Calculated properties

[r2SCAN meta-GGA] Zr3Ni7As4 [C2/m]: colour parameter L* = 76, color coordinate a* = 1, b* (CIELAB color) = 1, C*_ab = 2
[r2SCAN+rVV10] CaHfSe3 [P6_3/mmc]: colour parameter L* = 63, color coordinate a* = -5, b* (CIELAB color) = -2, C*_ab = 6
[r2SCAN meta-GGA] La2Ni3RuGe4 [P-4m2]: colour parameter L* = 77, color coordinate a* = -1, b* (CIELAB color) = 8, C*_ab = 8
[r2SCAN meta-GGA] BaPdSnGe2 [I4mm]: colour parameter L* = 77, color coordinate a* = -1, b* (CIELAB color) = 0.00, C*_ab = 1
[r2SCAN meta-GGA] MgPt3 [I4/mmm]: colour parameter L* = 85, color coordinate a* = -2, b* (CIELAB color) = 2, C*_ab = 3
[r2SCAN meta-GGA] Sr2GaSn2 [C2/m]: colour parameter L* = 76, color coordinate a* = -1, b* (CIELAB color) = -5, C*_ab = 5
[r2SCAN meta-GGA] La3Ni7Al2 [R-3m]: colour parameter L* = 79, color coordinate a* = 2, b* (CIELAB color) = 2, C*_ab = 2
[r2SCAN meta-GGA] HoMo6S8 [R-3]: colour parameter L* = 73, color coordinate a* = -1, b* (CIELAB color) = 6, C*_ab = 6
[r2SCAN meta-GGA] Sc3Zr3CuTe2 [P-62m]: colour parameter L* = 78, color coordinate a* = 1, b* (CIELAB color) = 2, C*_ab = 2
[r2SCAN meta-GGA] LaMg5Sn2 [Immm]: colour parameter L* = 80, color coordinate a* = 1, b* (CIELAB color) = -4, C*_ab = 5
[r2SCAN meta-GGA] Sc6CrSb2 [P-62m]: colour parameter L* = 71, color coordinate a* = 0.00, b* (CIELAB color) = 4, C*_ab = 4
[r2SCAN meta-GGA] NiAgIn [Cmcm]: colour parameter L* = 75, color coordinate a* = -1, b* (CIELAB color) = -1, C*_ab = 1
[r2SCAN meta-GGA] HfTaCAs [P-6m2]: colour parameter L* = 76, color coordinate a* = 2, b* (CIELAB color) = 10, C*_ab = 10
[r2SCAN meta-GGA] MnB4 [Pnnm]: colour parameter L* = 72, color coordinate a* = 1, b* (CIELAB color) = 0.00, C*_ab = 1
[r2SCAN meta-GGA] Mg5In [P-62m]: colour parameter L* = 96, color coordinate a* = 0.00, b* (CIELAB color) = 0.00, C*_ab = 0.00
[r2SCAN meta-GGA] CaAg2Au [Cmcm]: colour parameter L* = 86, color coordinate a* = -1, b* (CIELAB color) = 0.00, C*_ab = 1